Simulation summary

| Compound | Symmetry | Theory | Energy relative to the P63/m phase [meV atom⁻¹] |
|---|---|---|---|
| γ-Si3N4 | Fd-3m | SevenNet-l3i5 (machine-learned potential) | 147.6 |